Simulation summary

Crystal, Space group, Functional, Volume [Å³ per atom]
Pt₅Pd₂Co₂, #2, DFT (r2SCAN), 14.5
La₄GeSi₃, #25, DFT (r2SCAN), 26.2
AuTl₅Cl₈, #82, r2SCAN+rVV10, 28.8
FeBa₂TeO₆, #139, r2SCAN+U, 13.8
PrGdAg2O4, P-3m1, DFT (r2SCAN), 18.1
GaPd₆La₂B, #59, DFT (r2SCAN), 18.4
In₂Ba₅, #15, DFT (r2SCAN), 48.7
Ga₄Rh₅Ta, #123, DFT (r2SCAN), 13.9
K₃TeF₇, #8, DFT (r2SCAN), 18.7
GdFe6Sn6, Cmcm, DFT (r2SCAN), 17.7
Ti3Ni2Rh2As4, Pm, DFT (r2SCAN), 15.3
MgAg4In, C2/m, DFT (r2SCAN), 18.2